Calculated properties

According to DFT-r2SCAN, Ru2Pt3Au2 (Pnma) has a calculated bandgap of 0.00 eV.

According to DFT-r2SCAN, Si4Te5Se3 (I-4c2) has a formation energy of -0.25 eV atom⁻¹.

According to r2SCAN+rVV10, BeInI3 (Pmma) has an atomic volume of 34.4 Å3/atom.

According to r2SCAN+rVV10, OsC2O2I2 (Pbca) has a formation energy of -0.59 eV atom⁻¹.